DFT results

With HSE06 hybrid DFT, we obtain for a Tc dopant on an Al site (TcAl) in 2H-aluminium nitride (charge +1, spin 1/2, about Cs symmetry, nucleus: Al with 4 N at 1.87 to 1.91 Å, 3.16 Å from the atom with the most spin, mean of 2 alike) a ²⁷Al quadrupolar coupling constant of 3.91 MHz, an EFG asymmetry parameter η of 0.64, a local spin population from Voronoi analysis of 0.006 electrons, a net s-electron spin within the atom's projector augmented-wave sphere of 0.002 electrons, a p-projected spin magnetization within the atom's PAW sphere of 0.003 electrons and an integrated d spin density inside the atomic PAW sphere of 0.001 electrons.
Calculations on a complex of a Mg dopant on an Al site and a Mg dopant on an Al site (MgAl–MgAl) in alpha-aluminium oxide (charge -1, spin 1/2, about C1 symmetry, nucleus: Al with 6 O at 1.83 to 1.95 Å, 1.95 Å from the atom with the most spin) with r²SCAN on HSE06 geometries yield a ²⁷Al quadrupolar coupling constant of 2.42 MHz and a local spin population from Voronoi analysis of -0.005 electrons.